We ran PBEsol on a neutral H interstitial in tetragonal SrIn$_{4}$Ga$_{3}$ (P4/mmm, No. 123) (pure-element reservoirs, 32-atom supercell) and found that its ΔE$_{f}$ is 0.7 eV.
When a neutral Sc vacancy in orthorhombic ScHfZr$_{6}$ (Amm2, No. 38) (pure-element reservoirs, 32-atom supercell) is calculated with SOGGA (remark: doubtful: it includes the strain energy of another functional's geometry), the ΔE$_{f}$ is 2.9 eV.
When a neutral N interstitial in monoclinic Y$_{6}$ScGaN$_{8}$ (P2/m, No. 10) (pure-element reservoirs, 32-atom supercell) is calculated with SCAN+rVV10 (remark: doubtful: it includes the strain energy of another functional's geometry), the ΔE$_{f}$ is 1.6 eV.
We ran HSE06 on a neutral Sn vacancy (next to 3 Au and 1 Cu) in triclinic Au$_{4}$CuInSn$_{6}$ (P1, No. 1) (pure-element reservoirs, 24-atom supercell) (remark: doubtful: it includes the strain energy of another functional's geometry) and found that its ΔE$_{f}$ is 0.3 eV.
When a neutral Ga vacancy (site 5 of 5) in triclinic SrAg$_{3}$Ga$_{9}$ (P$\bar{1}$, No. 2) (pure-element reservoirs, 26-atom supercell) is calculated with OFR2 (remark: doubtful: it includes the strain energy of another functional's geometry), the ΔE$_{f}$ is 0.3 eV.
We ran BEEF-vdW on neutral Y on the Pd site (4-fold site) in tetragonal Y$_{2}$Pd$_{3}$CuGa$_{4}$ (P$\bar{4}$m2, No. 115) (pure-element reservoirs, 30-atom supercell) (remark: doubtful: it includes the strain energy of another functional's geometry) and found that its ΔE$_{f}$ is 2.0 eV.
We ran r2SCAN+rVV10 on a neutral S vacancy (site 1 of 2) in monoclinic ordered GeS$_{0.25}$Te$_{0.75}$ (Cm, No. 8) (pure-element reservoirs, 32-atom supercell) and found that its ΔE$_{f}$ is 2.0 eV.
When neutral Zn on the Ga site in monoclinic AgZnGaSe$_{3}$ (Cm, No. 8) (pure-element reservoirs, 36-atom supercell) is calculated with SevenNet-l3i5 (machine-learned potential), the ΔE$_{f}$ is 0.3 eV.